First-principles data

gallium sesquitelluride (Ga2Te3) in Cc was studied in PBEsol, with the gap widened to HSE06's, where its electronic permittivity with the gap widened to HSE06's equals 9.9 and its static permittivity with the gap widened to HSE06's equals 13.8. Zn2GeSiAs4 in I-4 (carriers: electrons) was studied in PBEsol, with the gap widened to HSE06's, where its electronic permittivity with the gap widened to HSE06's equals 11.7 and its static permittivity with the gap widened to HSE06's equals 13.3. Within PBEsol, with the gap widened to HSE06's, Cd4BeTe5 in I-4 is found to have an electronic permittivity with the gap widened to HSE06's of 7.2 and a static permittivity with the gap widened to HSE06's of 10.3. Within PBEsol, with the gap widened to HSE06's, chalcopyrite zinc germanium diphosphide is found to have an electronic permittivity with the gap widened to HSE06's of 10.3 and a static permittivity with the gap widened to HSE06's of 12.1. tungsten(IV) selenide (WSe2) in R3m was studied in PBEsol, with the gap widened to HSE06's, where its electronic permittivity with the gap widened to HSE06's equals 12.3 and its static permittivity with the gap widened to HSE06's equals 12.5. Mg2Ga2Te2Se3 in P-3m1 (carriers: holes) was studied in PBEsol, with the gap widened to HSE06's, where its electronic permittivity with the gap widened to HSE06's equals 7.5 and its static permittivity with the gap widened to HSE06's equals 14.4. Within PBEsol, with the gap widened to HSE06's, ScAlCO in P6_3mc is found to have an electronic permittivity with the gap widened to HSE06's of 6.8 and a static permittivity with the gap widened to HSE06's of 20.8. Within PBEsol, with the gap widened to HSE06's, AlGeO3 in C2/m (carriers: electrons) is found to have an electronic permittivity with the gap widened to HSE06's of 3.4 and a static permittivity with the gap widened to HSE06's of 12.1. calcite-type InBO3 in R-3c was studied in PBEsol, with the gap widened to HSE06's, where its electronic permittivity with the gap widened to HSE06's equals 3.3 and its static permittivity with the gap widened to HSE06's equals 9.9.